Compound & Case & Functional & Remark & Binding energy (positive if bound) relative to interstitial F 5.9 Å into the amorphous SiO2 (Fermi level at the VBM of orthorhombic Hf0.5Zr0.5O2) [eV] & Binding energy (positive if bound) relative to interstitial F 5.9 Å into the amorphous SiO2 (Fermi level at mid-gap of orthorhombic Hf0.5Zr0.5O2) [eV] \\
\hline
oxygen-vacancy–fluorine complex near the interface of o-Hf0.5Zr0.5O2(100) grown on a-SiO2 & 5.7 Å into the amorphous SiO2 from interface 1 & r2SCAN & one site in one model; includes a wider rearrangement of the stack; not checked against measurements & 2.86 & 2.86 \\